DFT results

monoclinic Sn₃AsTe₂ (space group C2/m, monoclinic) / DFT (PBEsol) / formation energy from the elements -0.19 eV atom⁻¹
triclinic Pb₇S₃Se₂Te₂ (space group P1, triclinic), P atom occupying a Se lattice site (site 1 of 2), 1/4 substitution / HSE06 hybrid DFT / computed largest energy gap near the Fermi level 0.598 eV / computed energy separation between the highest filled and lowest empty states 0.000 eV
trigonal Pt₅S₈Se₂ (space group P3̄m1, trigonal), As atom occupying a Se lattice site, 1/6 substitution / HSE06+D3(BJ) / computed energy separation between the highest filled and lowest empty states 0.000 eV
tetragonal NaGaGeO₄ (space group I4̄, tetragonal), neutral F in an interstitial position, relative to the pure elements, supercell of 35 atoms / SevenNet-0 (machine-learned potential) / defect formation energy -0.64 eV